DFT results

LAK on r2SCAN geometries gives an H atom (neighbours Zn at 1.74 Å (which has 3 O), Zn at 1.76 Å (4 O); nearest O at 2.39 and 2.49 Å) with the most spin in its sphere at interstitial H (charge 0; as H on metal; nearest metals Zn at 1.7 Å, Zn at 1.8 Å, In at 3.0 Å, Zn at 3.1 Å and Ga at 3.5 Å) in low-density non-crystalline InGaZnO4 (mass density 5.24 g/cm³) (remark: a learned potential made the glass; the structure isn't a minimum in HSE06; this form is never the stable one in HSE06) a ¹H isotropic hyperfine parameter a of 718 MHz, a smallest-magnitude eigenvalue of the ¹H hyperfine matrix of 716 MHz, a ¹H hyperfine interaction along the principal axis of second-strongest coupling of 717 MHz and a largest-magnitude eigenvalue of the ¹H hyperfine matrix of 720 MHz.